First-principles data

## Pbcn TiO2 (100) slab model (α-PbO2 prototype, 6 cation layers, no substrate), indices defined for lattice constants 4.5, 5.5, 4.9 Å, nothing adsorbed
one-shot HSE06 on r²SCAN+rVV10 orbitals and geometries results
remark: this method missed its lab check; the k-mesh can miss a band edge
mean bulk-based ionization potential (IP) of the top and bottom surfaces: 8.83 eV